Simulation summary

gas-phase dissociative ionization e⁻ + Se(NH2)(NEt2) → Se(NEt2) + NH2⁺ + 2 e⁻ / B2GP-PLYP-D3(BJ)//ωB97X-D3(BJ) (remark: not checked against measurements) / thermochemical threshold at 0 K: 13.17 eV
the gas-phase reaction Ru(C2H5)Cp(CO)2 + SiH3OH → Ru(OSiH3)Cp(CO)2 + C2H6, second reactant: a molecular model of a lone silanol, in its smallest model; surface modeled: silica / transition-state theory with Eckart tunneling on r2SCAN-D4//ωB97X-D3(BJ) (remark: not checked against measurements) / decadic logarithm of the reaction rate constant in cm³ per molecule per second at 100 °C in the high-pressure limit: -36.2 / decadic logarithm of the reaction rate constant in cm³ per molecule per second at 200 °C in the high-pressure limit: -31.7 / decadic logarithm of the reaction rate constant in cm³ per molecule per second at 300 °C in the high-pressure limit: -28.7 / decadic logarithm of the reaction rate constant in cm³ per molecule per second at 400 °C in the high-pressure limit: -26.7
cubic diamond (C), Pd_C defect, net magnetization 0 μB (q = +2), 1 μB (q = +1) / HSE06 hybrid DFT / (+1/+2) defect level above the top of the valence band: 0.95 eV / (+1/+2) defect level below the bottom of the conduction band: 4.34 eV
β-Si3N4(0001) slab carrying 6.0 NH2 and 6.0 NH per square nanometer, one impact of a neutral 25 eV Ar atom, incident along the normal, aimed at a point 0.1 Å from the highest Si atom, on a line that passes 0.52 Å from H 0.9 Å above the top and 0.98 Å from N at the top, slab at 0 K, at the moment of the greatest force on the projectile / r2SCAN meta-GGA (remark: not checked against measurements; one trajectory, not a mean) / potential energy relative to the slab at rest and the projectile at infinity: 15.08 eV
corundum (Al2O3), Ca_Al–Cu_i pair, charge +2, spin 1, about C1 symmetry, nucleus: O with 4 Al at 1.90 to 2.13 Å and 1 Cu at 1.92 Å, 1.92 Å from the atom with the most spin / HSE06 hybrid DFT / isotropic hyperfine parameter a for ¹⁷O: -19.6 MHz / ¹⁷O anisotropic HFCC A_aniso (A∥ = A_iso + 2A_aniso): -15.1 MHz / net unpaired spin inside the atomic Voronoi polyhedron: 0.159 electrons / s contribution to the site's PAW-sphere spin magnetisation: 0.006 electrons / p-orbital spin population in the atom's PAW sphere: 0.141 electrons
reaction Mo(CH3NCH2)* → Mo* + CH3NCH2* on Mo/Si-terminated tetragonal MoSi2(110) / r2SCAN+rVV10//rev-vdW-DF2 (remark: this method puts whole depositions too far uphill) / reaction energy at infinite separation of the adsorbed species: -0.05 eV
wurtzite GaN, Sc_Ga–N_i pair, charge +1, spin 1, about Cs symmetry, nucleus: Ga with 4 N at 1.92 to 1.96 Å, 4.51 Å from the atom with the most spin, mean of 2 alike / PBEsol on HSE06 geometries (remark: the isotropic part lacks core polarization) / isotropic hyperfine parameter a(⁶⁹Ga): 9.41 MHz / anisotropic part (A∥ − a_iso)/2 of the ⁶⁹Ga hyperfine interaction: 1.24 MHz
clean Mo(110), band of the C-C stretch of CH2 bonded to C and Ru (mixed with the C-C stretch of CH3 bonded to C; one mode per cell) at the reacting site after the step Ru(dmbd)(CO)3 → Ru(dmbd)(CO)2* + CO* (dmbd = 2,3-dimethylbutadiene), A_cell = 1.1 nm² / r2SCAN+rVV10 (remark: not checked against measurements; the product may have lower forms) / IR intensity per cell with the field normal to the surface: 0.2 km/mol
antipolar orthorhombic (Pbca) Hf0.5Zr0.5O2, clamped to the polar phase's (011) plane at -2% biaxial strain, in its own lowest orientation, one quasi-random Hf16Zr16O64 cell / DFT-LDA (remark: not checked against measurements) / shortest pseudocubic lattice parameter: 4.978 angstrom / intermediate edge length of the pseudocubic cell: 5.009 angstrom / max(apc, bpc, cpc): 5.094 angstrom
tetrakis(dimethylamino)zirconium on the bare (111) face of Pd, intact molecule, surface coverage 0.95 nm^-2 / r2SCAN+rVV10 / deformation energy of the surface: 0.11 eV / adsorbate deformation energy: 2.66 eV / interaction energy of the deformed adsorbate and surface: -6.51 eV / non-local van der Waals contribution to the adsorption energy: -1.40 eV
aqueous cleavage of the Si-H bond of Si(CH3)3-H (a cluster model of hydrogen-rich SiC or SiCO) by F⁻, 3 additional explicit H₂O, etchant at 1 mol L⁻¹, associative reaction path / r2SCAN-D4/SMD//B3LYP-D4 (remark: this method missed its lab check) / G_rel of the reactant complex (RC) at 25 °C, with the infinitely separated reactants set to zero: 24.6 kJ mol⁻¹ / Gibbs free energy of the first transition state (Si-F bond formation) relative to the separated reactants at 25 °C: 101.8 kJ mol⁻¹ / Gibbs free energy of the first intermediate (adduct) relative to the separated reactants at 25 °C: 96.5 kJ mol⁻¹ / ΔG‡(TS2) with respect to the separated reactants for Si–H bond scission at 25 °C: 97.5 kJ mol⁻¹ / Gibbs free energy of the second intermediate (bond cleaved, new group on the central atom) relative to the separated reactants at 25 °C: 70.1 kJ mol⁻¹ / ΔG(separated reactants → H-transfer TS3) at 25 °C: 76.1 kJ mol⁻¹
amorphous In-Ga-Zn oxide (In:Ga:Zn = 1:4:1), Ga atom (bonded to 4 O; to 5 O without the defect; 2.42 Å from the defect) at an O vacancy holding two H (charge 0; as two H on metals; the missing O was bonded to 3 Ga and 1 Zn; nearest metals Ga at 1.7 Å, Ga at 2.0 Å, Ga at 2.4 Å, Zn at 2.7 Å and Ga at 3.5 Å) / HSE06 on r2SCAN geometries (remark: such values missed their lab check; a learned potential made the glass) / ⁷¹Ga QCC (C_Q): 13.7 MHz